We ran r²SCAN+rVV10 on melt-quenched amorphous Ti0.48Ta0.25Ge0.2Nb0.07O2.16 (remark: a learned potential made the glass) and found that its mass density is 5.096 g cm⁻³, its E is 91.9 GPa, its average cation CN is 5.27, its mean bond length ⟨d⟩ is 1.907 angstrom and its energy of formation from the elements is -2.87 eV per atom.

We ran r²SCAN+rVV10 on melt-quenched amorphous silicon boron oxynitride (B/(Si+B) = 0.21, N/(N+O) = 0.64) (remark: a learned potential made the glass) and found that its mass density is 2.723 g cm⁻³, its E is 172 GPa, its average cation CN is 3.78, its mean bond length ⟨d⟩ is 1.665 angstrom and its energy of formation from the elements is -1.59 eV per atom.

When amorphous Al71Sc29 oxide is calculated with r²SCAN with HSE06's shift (remark: a learned potential made the glass), the theoretical optical gap E_opt from Tauc extrapolation is 5.88 eV and the n at 633 nm is 1.801.

When melt-quenched amorphous Mg0.5Al0.3Si0.1Ta0.1O1.4 is calculated with HSE06 hybrid DFT (remark: a learned potential made the glass), the theoretical band gap Eg including band-tail states is 4.97 eV.

When melt-quenched amorphous Ge0.21Se0.79 is calculated with r2SCAN meta-GGA (remark: a learned potential made the glass), the dielectric constant κ (static) is 7.21.

We ran r²SCAN+rVV10 on melt-quenched amorphous zirconium hafnium oxynitride (Hf/(Zr+Hf) = 0.09, N/(N+O) = 0.5) (remark: a learned potential made the glass) and found that its mass density is 6.019 g cm⁻³, its E is 159 GPa, its average cation CN is 6.05, its mean bond length ⟨d⟩ is 2.163 angstrom and its energy of formation from the elements is -2.64 eV per atom.

When melt-quenched amorphous Sn0.57In0.22Zn0.11Ga0.1O1.73 is calculated with r²SCAN with HSE06's shift (remark: a learned potential made the glass), the n at 633 nm is 2.082.

We ran r2SCAN meta-GGA on a-Co0.75B0.05P0.2 (remark: a learned potential made the glass) and found that its mass density is 7.951 g cm⁻³, its mean coordination number ⟨r⟩ is 11.8, its mean bond length ⟨d⟩ is 2.444 angstrom and its energy of formation from the elements is -0.113 eV per atom.

We ran r²SCAN+rVV10 on melt-quenched amorphous silicon boron oxynitride (B/(Si+B) = 0.48, N/(N+O) = 0.52) (remark: a learned potential made the glass) and found that its mass density is 2.352 g cm⁻³, its E is 115 GPa, its average cation CN is 3.50, its mean bond length ⟨d⟩ is 1.582 angstrom and its energy of formation from the elements is -1.75 eV per atom.

We ran r2SCAN meta-GGA on amorphous Ge33Se35Te32 (remark: a learned potential made the glass) and found that its dielectric constant κ (static) is 13.6.

When melt-quenched amorphous Al0.64Ca0.27Si0.09O1.41 is calculated with r²SCAN with HSE06's shift (remark: a learned potential made the glass), the theoretical optical gap E_opt from Tauc extrapolation is 5.62 eV and the n at 633 nm is 1.657.

When melt-quenched amorphous Sn0.14As0.05Te0.09Se0.72 is calculated with r²SCAN with HSE06's shift (remark: a learned potential made the glass), the n at 1550 nm is 2.910.